According to r2SCAN, a neutral mercury-on-cadmium antisite (Hg_Cd) (next to 3 Se and 1 Te) in Cd2HgSeTe2 (P3m1) (36-atom cell, from the pure elements) has a formation energy of 0.95 eV. At the r2SCAN+SOC level, the (100) AlCsH2 surface (Cmcm) (14.8 Å film) shows an electron affinity of 1.73 eV. According to vdW-DF2, a neutral vacant sulfur site (Va_S) (site 2 of 4) in ordered PtSSe0.5Te0.5 (Cm) (36-atom cell, from the pure elements) (remark: doubtful: it includes the strain energy of another functional's geometry) has a formation energy of 0.96 eV. According to PET-OMat-S (machine-learned potential), a sulfur-for-iodine substitution (S_I) in rock salt ILi (1 in 27) has a substitution energy of 0.32 eV.